Benchmark for A15 Cr3Ru (Pm-3n)

Lattice constant a. Measurements give 4.683 Å (A15, annealed) and 4.673 Å (A15). Calculations give 4.585 Å with r²SCAN and 4.572 Å with PBEsol.

Band gap. Experiment gives 0 eV (Cr3Si type, a metal, no gap). Calculations give 0.00 eV with WC, 0.00 eV with LDA, 0.00 eV with SCAN, 0.00 eV with optB88-vdW, 0.00 eV with GAM, 0.00 eV with r²SCAN, 0.00 eV with HSE06, 0.00 eV with OFR2, 0.00 eV with PBEsol, 0.00 eV with r2SCAN-L, 0.00 eV with HSEsol and 0.00 eV with PBEsol+SOC.